Simulation summary

Calculations on ILa2O8Tl (C2/m) with r2SCAN yield a Tl 6s orbital occupancy per atom of 0.9, a mean energy of the filled thallium 6s states measured from the valence band edge of -5.32 eV, a Tl 6p orbital occupancy per atom of 0.7, a mean energy of the filled thallium 6p states measured from the valence band edge of -2.87 eV, a La 5d orbital occupancy per atom of 1.1 and a mean energy of the filled lanthanum 5d states measured from the valence band edge of -2.89 eV.

Calculations on Ba3Mn2O9W (P-3m1) with r2SCAN+U yield a Ba 5p orbital occupancy per atom of 5.9, a Ba 5p-band center vs. E_F (occupied states) of -11.34 eV, a Mn 3d orbital occupancy per atom of 5.0, a Mn 3d-band center vs. E_F (occupied states) of -3.76 eV, a W 5d orbital occupancy per atom of 3.1 and a W 5d-band center vs. E_F (occupied states) of -5.38 eV.